Computed values

r²SCAN run on Se-substituted SiGe (F-43m, 3.12% Se occupancy on the Ge site, 7.3×10²⁰ cm⁻³), atomically ordered alloy, regular array of charge-neutral dopants, local symmetry -43m, undoped lattice constants from r2SCAN (remark: not checked against measurements) finished: mean nearest-neighbour distance of selenium = 2.554 angstrom, off-centre displacement of selenium = 0.00 angstrom, average distance from the original host atom to its nearest neighbors before substitution = 2.402 angstrom
RPBE//r2SCAN+rVV10 run on otherwise clean GaAs(001)-β2(2×4) surface, reaction Ga(C2H5)2* → GaC2H5* + H* + C2H4(g) (β-hydride elimination; the group's β H atom goes to a surface As atom that is two bonds from its site) at a threefold atom at the trench's edge and the dimer atom that it bears (Ga-H and As-Ga(C2H5)2), slab model with a 2.55 nm² lateral cell (remark: not checked against measurements; the initial surface has a lower form) finished: reaction energy including product desorption = 1.80 eV, reaction energy with products still adsorbed = 1.73 eV
RPBE//rev-vdW-DF2 run on elementary step Ru(acac)3* → Ru(acac)2* + acac* on Ru(10-15) with 5.9 NH nm⁻² preadsorbed, 1.69 nm² cell, acac: acetylacetonate (remark: the layer rearranges into a higher form than its reference, and a lower one may exist; the search may have missed a lower arrangement of the layer; the clean surface was searched harder than the layer) finished: E_TS(covered) − E_TS(clean), both relative to the gas phase = 3.07 eV
ωB97M-V/SMD//B3LYP-D4 run on the aqueous cleavage of the Si-O bond of Si(OH)3-OSiH3 (a cluster model of SiO2) by H3PO4, no further explicit waters, etchant at 1 mol/L, associative path (remark: this method missed its lab check) finished: G_rel of the reactant complex (RC) at 25 °C, with the infinitely separated reactants set to zero = 14.6 kJ/mol, Gibbs free energy of the first transition state (Si-O bond formation and H transfer) relative to the separated reactants at 25 °C = 78.6 kJ/mol, Gibbs energy of the addition intermediate at 25 °C measured from the isolated reactants = 57.2 kJ/mol, Gibbs free energy change from the separated reactants to the product complex at 25 °C = 26.3 kJ/mol
PBEsol run on 4H-SiC(0001) surface with each topmost Si atom terminated by one H, band of the symmetric C-H stretch of CH3 bonded to N (6 modes per cell) at the reacting site after the step Si-H* + Hf(NMe2)4 → Si-Hf(NMe2)3* + HNMe2, computational cell 1.0 nm² in area (remark: not checked against measurements; the product may have lower forms; rough, from few k-points) finished: I_IR per cell (in-plane, x + y) = 670 km/mol
TASK on r2SCAN geometries run on W-doped rutile GeO2 (P42/mnm) with 4.17% of the Ge sites substituted (1.5×10²¹ cm⁻³), periodic array of neutral dopants, undoped r2SCAN lattice, site symmetry mmm, no SOC (remark: the same calculation in HSE06 missed its lab check; another form is close in energy, and other methods may prefer it; other states lie between the host-like edges) finished: calculated doping-induced change in the separation of the host-like conduction and valence band edges = 0.196 eV
HISS run on O_i near the a-HfO2/a-InGa3Zn2O8 interface, 0.3 Å into the amorphous InGa3Zn2O8 from interface 1, bonded to 1 O + 2 Zn at charge +1, bonded to 2 Hf + 2 Zn at charge -2, Fermi level at the VBM of amorphous InGa3Zn2O8, against O2 molecules (remark: one site in one model; includes a wider rearrangement of the stack; not checked against measurements) finished: formation energy, charge state -1 = 3.40 eV, formation energy, charge state -2 = 5.46 eV
r2SCAN on HSE06 geometries run on HfO2 [Pca21, orthorhombic], Ta_Hf-Sr_Hf pair, charge 0, spin 1/2, about C1 symmetry, nucleus: O with 1 O at 2.08 Å, 2 Hf at 2.08 Å and 1 Sr at 2.32 Å, with the most spin (remark: this charge is never the stable one; the electron may be partly the host's own) finished: ¹⁷O quadrupolar coupling constant C_Q = -9.04 MHz, local spin population from Voronoi analysis = 0.559 electrons
rev-vdW-DF2 run on Si0.5Ge0.5(100) surface with OH on the dimer Si and H on the dimer Ge, in a zigzag pattern along each row, band of the skeletal bend at Hf bonded to three N and O (mixed with the torsion of CH3 bonded to N; skeletal bend at N bonded to two C and Hf; one mode per cell) at the reacting site after the step O-H* + Hf(NMe2)4 → O-Hf(NMe2)3* + HNMe2, computational cell 1.2 nm² in area (remark: not checked against measurements; one random arrangement of the alloy; the product may have lower forms) finished: absolute IR intensity A per cell (E-field perpendicular to the surface) = 11 km/mol
rev-vdW-DF2 run on bare rutile TiO2(110), ordered monolayer of the phosphonic acid C11H25O4P (R-PO(OH)2 → RPO3H* + H*, R = 11-hydroxyundecyl, H* on a surface anion), 2.61 molecules per nm², 1 per cell (remark: this kind of calculation missed its lab check; sensitive to the slab's thickness) finished: monolayer thickness (top atom of the uncoated surface to top atom of the molecules, excluding H) = 8.9 angstrom
r²SCAN run on Nb4N3 [I4/mmm, tetragonal], interstitial hydrogen diffusion, (001) in-plane diffusion, highest-lying saddle configuration, hydrogen neighboured by 1 N (remark: rough, from a coarse k-mesh) finished: Ω_rel = 4.5 Å3
HSE06 run on O vacancy near the interface in Hf0.5Zr0.5O2/SiO2/Si(001), 1.0 Å inside the a-SiO2 layer, measured from interface 4 at the lower Si (001) face, site with 2 Si neighbours (remark: one site in one model; one charge is only metastable; not converged with the cell's size; this method missed its lab check) finished: E(+2/0) − E_V, with E_V of Si = -0.17 eV, depth of the (+2/0) transition level below the Si conduction band edge = 1.30 eV, +2/0 CTL referenced to the VBM of amorphous Hf0.5Zr0.5O2 = 3.11 eV, CTL (+2/0) depth below the a-Hf0.5Zr0.5O2 CBM = 2.19 eV, +2/0 CTL referenced to the VBM of amorphous SiO2 = 3.62 eV, CTL (+2/0) depth below the a-SiO2 CBM = 3.86 eV